Formula  Space group  Method  Bulk modulus [GPa]
Al3CoMo2Ti6  Cmmm, orthorhombic  PET-OMat-S (machine-learned potential)  129
P2SeTeY2  P-1, triclinic  PET-MAD-S 1.6 (machine-learned potential)  67